Calculated properties

rhombohedral ZnMg3STe3 (space group #160)
functional: MACE-MPA-0 (machine-learned potential)
remark: without LO-TO splitting
top optical phonon: 326 cm⁻¹

rhombohedral intermetallic Sr2IrZn (space group #160)
functional: MACE-MPA-0 (machine-learned potential)
remark: without LO-TO splitting
top optical phonon: 204 cm⁻¹

orthorhombic Cs3Au2Br (cesium gold bromide) (space group #71), at 4 GPa
functional: PET-OMat-S (machine-learned potential)
remark: doubtful: it relaxed to a cell whose proportions differ from the given one's by over 8%; without LO-TO splitting
top optical phonon: 118 cm⁻¹

tetragonal intermetallic Ru2Al3 (space group #139), under uniaxial strain of +2% in the [100] direction, other dimensions fixed
functional: PBEsol
remark: without LO-TO splitting
top optical phonon: 407 cm⁻¹

cubic Rb2PdH6 (rubidium palladium hydride) (space group #225), uniaxially strained by +1.6% along [110]
functional: r2SCAN
remark: without LO-TO splitting
top optical phonon: 1965 cm⁻¹

trigonal Cs2NaRhCl6 (cesium sodium rhodium chloride) (space group #164)
functional: r2SCAN
remark: without LO-TO splitting
top optical phonon: 304 cm⁻¹

monoclinic intermetallic In5Sn (space group #5)
functional: MACE-MPA-0 (machine-learned potential)
remark: without LO-TO splitting
top optical phonon: 96 cm⁻¹

Cs3SeO4F (space group P-43m)
functional: r2SCAN
remark: doubtful: two programs disagree under PBEsol; without LO-TO splitting
top optical phonon: 849 cm⁻¹